formula	case	functional	remark	mean O-Si bond length to the surface [Å]	Bader charge of the largest adsorbed moiety of a molecule, averaged over the molecules [e]	difference in cell dipole moment, inhibited minus uninhibited surface (positive if its positive end points outward) [e Å]
SiOCH model surface of methylated a-SiO₂ (2.8 Si-CH₃/nm², 1.4 OH/nm²)	full inhibitor layer of methanesulfonic acid (bound by MeSO3H + OH* → CH3SO3* + H2O), 1.45 nm² surface unit cell, packing density 0.7 molecules/nm²	r²SCAN+rVV10	another form might fill its gaps; one patch of a glass that a learned potential made; the slab may have a lower form	1.66	-0.86	0.05